Formula; System; Theory; Remark; Isotropic hyperfine coupling constant a_iso for ¹¹⁵In [MHz]; Axial component of the ¹¹⁵In hyperfine tensor, (A∥ − a_iso)/2 [MHz]
bixbyite In2O3; Co substituting for In, charge +1, spin 1/2, on the In site with 6 O at a mean 2.18 Å, about S6 symmetry, nucleus: In with 6 O at 2.17 to 2.21 Å, 5.07 Å from the atom with the most spin, mean of 6 alike; DD-PBE0 on HSE06 geometries; the isotropic part lacks core polarization; 2.01; 0.13